{"compound": "rhombohedral In₄GaAl₂As₇", "space_group": "R3m", "system": "Al_In× defect (site 4 of 4), 42-atom cell, from the pure elements", "method": "PET-MAD-S 1.6 (machine-learned potential)", "ΔE_f [eV]": -0.54}
{"compound": "orthorhombic Co₉PdB₄P₂", "space_group": "Cmme", "system": "middle pair", "method": "PBEsol+DMFT", "largest long-lived d-shell local moment in the paramagnetic state [μB]": 0.339, "largest instantaneous d-electron local moment [μB]": 1.459}
{"compound": "orthorhombic WReSe₄", "space_group": "Pmmn", "system": "two-dimensional structure, 2 layers", "method": "rVV10", "work function [eV]": 4.35}
{"compound": "monoclinic Mg₃HfIn₄", "space_group": "C2/m", "system": "Zn_In defect, 1 in 16", "method": "PBEsol", "substitution energy E_sub [eV]": 0.07}
{"compound": "tetragonal Zr₂GaSb₃", "space_group": "P4̄m2", "system": "Nb_Zr defect, 1 in 8", "method": "HSE06", "electronic DOS in a window of about ±0.4 eV centered on the Fermi energy [states/eV per atom]": 0.289}
{"compound": "rhombohedral ZrCo₃B₂", "space_group": "R3̄m", "system": "Hf_Zr defect (site 1 of 2), 1 in 6", "method": "r2SCAN", "lattice constant a [Å]": 8.338, "c-axis lattice parameter [Å]": 8.992, "avg. dopant–NN distance (20 neighbors) [Å]": 2.899, "change in cell volume per atom [%]": -0.189}
{"compound": "orthorhombic sodium bifluoride (NaHF₂)", "space_group": "Pnnm", "system": "Va_H× defect, 32-atom cell, from the pure elements", "method": "r2SCAN", "ΔE_f [eV]": 3.75}
{"compound": "rhombohedral LiLuC₂O₆", "space_group": "R3̄", "system": "Zn_Li defect, 1 in 4", "method": "HSE06", "remark": "doubtful: it includes the strain energy of another functional's geometry", "substitution energy E_sub [eV]": 5.28}
{"compound": "MoPt3Pd3", "space_group": "P63/m", "method": "PBEsol", "formation energy per atom [eV/atom]": -0.21}
{"compound": "Cs2MnF2Cl4", "space_group": "I4/mmm", "system": "neutral Mn vacancy, 36-atom cell", "method": "PBEsol+DMFT", "largest long-lived d-shell local moment in the paramagnetic state [μB]": 3.149, "largest instantaneous d-electron local moment [μB]": 3.345}
{"compound": "V4Mn3Mo", "space_group": "Im-3m", "method": "r2SCAN", "remark": "doubtful", "volume [Å^3/atom]": 13.6}
{"compound": "cubic Cs₂CeI₆", "space_group": "Fm3̄m", "system": "(111) slab, 13.6 Å film", "method": "PBEsol", "CBM depth below vacuum [eV]": 4.93}
{"compound": "monoclinic calcium metaniobate (CaNb₂O₆)", "space_group": "C2/m", "system": "Va_Ca× defect, 36-atom cell", "method": "LDA", "calculated maximum bandgap in the neighbourhood of the Fermi energy [eV]": 3.340, "calculated energy gap between occupied and unoccupied states [eV]": 0.000}
{"compound": "monoclinic MnCo₃Ni₆", "space_group": "P2₁/m", "method": "HSE06", "calculated band gap E_g [eV]": 0.00}
{"compound": "orthorhombic TiV₂Mn", "space_group": "Immm", "system": "(100) slab, 5.8 Å film", "method": "r2SCAN", "remark": "doubtful", "electronic DOS in a window of about ±0.2 eV centered on the Fermi energy [states/eV per atom]": 0.875, "spin polarization near E_F [%]": 29.70, "largest on-site spin moment [μB]": 4.156}
{"compound": "triclinic NbW₂MoS₈", "space_group": "P1", "system": "Cr_W defect (site 1 of 2), 1 in 6", "method": "HSE06+D3(BJ)", "remark": "doubtful: it includes the strain energy of another functional's geometry", "substitution energy E_sub [eV]": 1.65}
{"compound": "orthorhombic Pt₅NiGeSi₂", "space_group": "Amm2", "method": "PET-OMat-S (machine-learned potential)", "remark": "without LO-TO splitting", "highest phonon wavenumber at q = 0 (without LO–TO splitting) [cm-1]": 420}
{"compound": "trigonal silver antimony telluride (AgSbTe₂)", "space_group": "P3̄m1", "system": "Te_Ag× defect (site 1 of 2), 36-atom cell, from the pure elements", "method": "PET-OMat-S (machine-learned potential)", "ΔE_f [eV]": -0.01}
{"compound": "GaBNP", "system": "two-dimensional structure", "method": "HSE06", "calculated maximum bandgap in the neighbourhood of the Fermi energy [eV]": 2.231, "calculated energy gap between occupied and unoccupied states [eV]": 2.231}
{"compound": "InAl3PAs3", "space_group": "P3m1", "system": "(11-20) surface, 10.1 Å film", "method": "PBEsol", "surface energy γ [J/m^2]": 0.64}
{"compound": "tetragonal YTi₂Co₃", "space_group": "P4/mmm", "system": "(110) slab, 8.4 Å film", "method": "HSE06", "electronic DOS in a window of about ±0.2 eV centered on the Fermi energy [states/eV per atom]": 0.674}
{"compound": "In9SnBi2", "space_group": "P4/mmm", "system": "neutral In vacancy (site 2 of 4), 24-atom cell, from the pure elements", "method": "AM05", "remark": "doubtful: it includes the strain energy of another functional's geometry", "ΔE_f [eV]": 0.42}
{"compound": "orthorhombic Cd₂OS", "space_group": "Cmc2₁", "system": "Va_Cd× defect (4-fold site), 32-atom cell, from the pure elements", "method": "HSE06", "remark": "doubtful: it includes the strain energy of another functional's geometry", "ΔE_f [eV]": 4.96}
{"compound": "tetragonal CaFe₂SiP", "space_group": "I4mm", "system": "(100) slab, 7.7 Å film", "method": "HSE06", "electronic DOS in a window of about ±0.2 eV centered on the Fermi energy [states/eV per atom]": 0.176, "spin polarization near E_F [%]": 55.54, "largest on-site spin moment [μB]": 2.803}
{"compound": "orthorhombic Pb₃Sn₂SeTe₄", "space_group": "Imm2", "system": "(100) slab, 8.9 Å film", "method": "CHGNet 0.3.0 (machine-learned potential)", "surface energy γ [J/m^2]": 0.14}
{"compound": "LaInOSe2", "space_group": "Aem2", "system": "neutral La vacancy, 30-atom cell", "method": "r2SCAN+D4", "remark": "doubtful: the moment doesn't fit the electron count, so bands are partly filled on this k-mesh", "net magnetic moment of the simulation cell (spin only) [μB]": 0.863, "largest on-site spin moment [μB]": 0.122}
{"compound": "tetragonal PtCu₂Al", "space_group": "I4̄m2", "system": "(100) slab, 3.7 Å film", "method": "r2SCAN+SOC", "work function [eV]": 4.60}
{"compound": "monoclinic Hf₂Co₄Ga₃", "space_group": "C2/m", "system": "(010) slab, 8.6 Å film", "method": "r2SCAN", "magnetization M [μB/atom]": 0.28}
{"compound": "orthorhombic SrNiSn₂Pb", "space_group": "Imm2", "method": "PBEsol", "electronic DOS in a window of about ±0.4 eV centered on the Fermi energy [states/eV per atom]": 0.375, "energy relative to the composition-weighted average of SrNiPb₃ and SrNiSn₃ in their I4mm forms [meV atom⁻¹]": 9.929}
{"compound": "monoclinic Sn₂GeTe₃Se", "space_group": "Cm", "method": "r2SCAN", "isotropic aggregate V_P [km s⁻¹]": 3.055, "aggregate shear-wave velocity V_S [km s⁻¹]": 1.596, "elastic-constant Debye temperature T_D [K]": 170.1}
{"compound": "tetragonal Cs₂VCl₄Br₂", "space_group": "I4/mmm", "system": "Ba_Cs defect, 1 in 8", "method": "r2SCAN", "lattice constant a [Å]": 7.357, "c-axis lattice parameter [Å]": 10.34, "avg. dopant–NN distance (12 neighbors) [Å]": 3.523, "change in cell volume per atom [%]": -2.059}
{"compound": "orthorhombic ordered Mg₀.₂Zn₀.₈O", "space_group": "Immm", "system": "Ga_Zn defect (site 1 of 2), 1 in 20", "method": "SevenNet-0 (machine-learned potential)", "substitution energy E_sub [eV]": 0.16}